{"compound": "cubic HfCoNiGa", "space_group": "F-43m", "method": "PET-OMat-S (machine-learned potential)", "volume [A^3/atom]": 13.9}
{"compound": "hexagonal InGaSTe", "space_group": "P-6m2", "system": "neutral oxygen interstitial defect, 32-atom supercell, referenced to the pure elements", "method": "r2SCAN+rVV10", "formation energy E_f [eV]": -0.86}
{"compound": "monoclinic Ga3AlN3P", "space_group": "Pm", "system": "neutral native nitrogen interstitial, supercell of 32 atoms", "method": "HSE06 hybrid DFT", "theoretical HOMO-LUMO energy gap ΔEHL [eV]": 0.452, "net spin magnetic moment per cell [μB]": 1, "largest on-site spin moment [μB]": 0.169}
{"compound": "Ti2GeO6", "space_group": "C2/c", "system": "(010) surface, 12.3 Å film", "method": "HSE06 hybrid DFT", "theoretical minimum vertical band gap [eV]": 4.789}
{"compound": "orthorhombic YLuS3", "space_group": "Cmcm", "system": "(110) slab, slab thickness = 10.7 Å", "method": "HSE06 hybrid DFT", "theoretical minimum vertical band gap [eV]": 2.202}
{"compound": "Sc4ZrZn", "space_group": "P4/mmm", "system": "(110) surface, 4.5 Å film", "method": "r2SCAN meta-GGA", "⟨dNN⟩ [Å]": 2.869, "slab thickness between the outermost nuclei [Å]": 2.095, "closest atom–atom distance [Å]": 2.741}
{"compound": "tetragonal BaMgAsF", "space_group": "P4/nmm", "system": "substitutional silicon on the arsenic site, site fraction 1/8", "method": "GGA-PBEsol", "remark": "doubtful", "net spin magnetic moment per cell [μB]": 0.333, "largest on-site spin moment [μB]": 0.101}
{"compound": "tetragonal Ca2AgCu3P4", "space_group": "P-4m2", "system": "substitutional antimony on the phosphorus site (site 3 of 3), x_Sb = 25%", "method": "HSEsol", "mean density of states in a window of roughly ±0.4 eV centred on EF [states/eV per atom]": 0.257}